According to DFT-HSE06, NiVSc2O6 in P21/c (remark: doubtful: it includes the strain energy of another functional's geometry) has a formation energy per atom of -2.96 eV atom⁻¹.
According to mBEEF, InPbTe2 in P4/mmm has a formation energy per atom of -0.33 eV atom⁻¹.
According to DFT-r2SCAN, Hf3WCo2Ge3 in Amm2 has a formation energy per atom of -0.55 eV atom⁻¹.
At the DFT-PBEsol level, PtGdSi in I41md shows a formation energy per atom of -1.18 eV atom⁻¹.
According to r2SCAN+D3(BJ), Zn2SO4 in P2/c has a formation energy per atom of -1.33 eV atom⁻¹.
According to DFT (LDA), PbCs2F2I4 in I4/mmm (remark: doubtful: it includes the strain energy of another functional's geometry) has a formation energy per atom of -1.66 eV atom⁻¹.
At the DFT-HSE06 level, MoTi4GeSi2 in Cmmm (remark: doubtful: it includes the strain energy of another functional's geometry) shows a formation energy per atom of -0.53 eV atom⁻¹.
At the MACE-MPA-0 (machine-learned potential) level, Ga5Ir2Ba in Immm shows a formation energy per atom of -0.51 eV atom⁻¹.
At the DFT (LDA) level, Cu5AuP in P4/mmm shows a formation energy per atom of 0.02 eV atom⁻¹.
At the SevenNet-l3i5 (machine-learned potential) level, Al3B5N5As3 in P3m1 (remark: doubtful: it includes the strain energy of another functional's geometry) shows a formation energy per atom of -0.10 eV atom⁻¹.
According to AM05, Hg2SnGeP4 in I-4 has a formation energy per atom of -0.10 eV atom⁻¹.
At the DFT-r2SCAN level, UPS in I4/mmm (remark: doubtful: it includes the strain energy of another functional's geometry) shows a formation energy per atom of -1.38 eV atom⁻¹.
At the AM05 level, TiBaP2 in Cmcm shows a formation energy per atom of -1.06 eV atom⁻¹.
According to WC, Ni3Pt2Si4 in P3m1 (remark: doubtful: it includes the strain energy of another functional's geometry) has a formation energy per atom of -0.37 eV atom⁻¹.
At the optB88-vdW level, PdNiZr2 in Pmc21 (remark: doubtful: it includes the strain energy of another functional's geometry) shows a formation energy per atom of -0.57 eV atom⁻¹.
At the DFT-PBEsol level, Sn2InPd6 in C2/m shows a formation energy per atom of -0.46 eV atom⁻¹.
At the DFT-HSE06 level, InSbSe2 in R3m (remark: doubtful: it includes the strain energy of another functional's geometry) shows a formation energy per atom of -0.26 eV atom⁻¹.
According to DFT-r2SCAN, Co6BSnPb in P4/nmm (remark: doubtful: it includes the strain energy of another functional's geometry) has a formation energy per atom of 0.23 eV atom⁻¹.
At the DFT-r2SCAN level, HfMgLaAs3 in P21/m shows a formation energy per atom of -1.17 eV atom⁻¹.
According to DFT-r2SCAN, SbGa3P2As2 in R3m has a formation energy per atom of -0.19 eV atom⁻¹.
According to WC, NbTi3SiC2 in Cmcm (remark: doubtful: it includes the strain energy of another functional's geometry) has a formation energy per atom of -0.87 eV atom⁻¹.
According to MACE-MPA-0 (machine-learned potential), Ga2CuCoSr in P4/mmm has a formation energy per atom of -0.21 eV atom⁻¹.
According to SevenNet-0 (machine-learned potential), Ga7N6Sb in R3m has a formation energy per atom of -0.33 eV atom⁻¹.
According to DFT-PBEsol, NbScLu2O7 in Cmcm has a formation energy per atom of -3.29 eV atom⁻¹.